Computed values

[DFT-r2SCAN] YPdAs in P6₃/mmc: reflectance at a wavelength of 450 nm = 41 %, reflectance at a wavelength of 550 nm = 48 %, reflectance at a wavelength of 633 nm = 51 %, reflectance at a wavelength of 650 nm = 51 %
[DFT-r2SCAN] MgZrCu₂ in P6₃/mmc: enthalpy of formation = -0.15 eV/atom
[r2SCAN+rVV10] C5H6Cl2GaN in P-1: per-atom electron population of the occupied Ga(4p) states = 1.2, centre of gravity of the occupied Ga 4p states with respect to the top of the valence band = -2.06 eV, per-atom electron population of the occupied C(2p) states = 2.8, centre of gravity of the occupied C 2p states with respect to the top of the valence band = -4.18 eV, per-atom electron population of the occupied Cl(3p) states = 5.5, centre of gravity of the occupied Cl 3p states with respect to the top of the valence band = -0.98 eV
[DFT-r2SCAN] Ca₆Au₅Ga in Immm: shortest Ca–Au bond length = 3.09 Å, shortest Ca–Ga bond length = 3.13 Å